Computed values

Within r²SCAN, the (10-2) surface of YbS2 (P-1) (top layer 7 S, then S) is found to have a work function of 5.75 eV. Within r²SCAN, the (31-1) surface of Cr2Nb2C3 (C2/m) (top layer Cr, then Nb2C3) is found to have a work function of 4.10 eV. Within r²SCAN, the (01-18) surface of NbZr3C4 (R-3m) (top layer NbZr3C4, then NbZr3C4) is found to have a work function of 3.68 eV. The (100) surface of Ru3Si (P4/mmm) (top layer half a layer of Ru, then RuSi) was studied in r²SCAN, where its work function equals 4.13 eV. Within r²SCAN, the (001) surface of Zn5Au4Ir (P4/mmm) (top layer Au, then Zn, Au, Zn and Au) is found to have a work function of 4.82 eV. Within r²SCAN, the (11-20) surface of BiSr3O6 (R-3) (top layer O, then 2 Sr) is found to have a work function of 3.97 eV. Within r²SCAN, the (101) surface of Zn2La (Imma) (top layer 2 Zn, then 2 Zn) is found to have a work function of 3.77 eV. The (0001) surface of Ir3ScSi7 (R-3c) (top layer 3 Si, then Ir3Si) was studied in r²SCAN, where its work function equals 5.11 eV. Within r²SCAN, the (111) surface of GaAu3Ca (Pa-3) (top layer 3 Au, then 3 Ga) is found to have a work function of 4.20 eV. The (110) surface of SnAuAs (C2) (top layer half a layer of Sn, then As) was studied in r2SCAN+rVV10, where its work function equals 4.60 eV. Within r²SCAN, the (11-22) surface of Sn3Zr5S (P63/mcm) (top layer Sn, then 2 Zr) is found to have a work function of 3.90 eV. The (001) surface of Ni2NdSi2 (I4/mmm) (top layer Si, then 2 Ni) was studied in r²SCAN, where its work function equals 4.77 eV. The (101) surface of BaSrZn (I4mm) (ending in half a plane of Sr over Ba) was studied in r²SCAN, where its work function equals 2.46 eV. The (100) surface of ScHf3N4 (Pm-3m) (ending in Hf2N2 over ScHfN2) was studied in r²SCAN, where its work function equals 1.98 eV. Within r²SCAN, the (010) surface of IrYCa2O6 (P21/c) (top layer O, then O) is found to have a work function of 4.51 eV. The (113) surface of LaBa2B18 (P4/mmm) (top layer 9 B, then Ba2La) was studied in r²SCAN, where its work function equals 3.83 eV.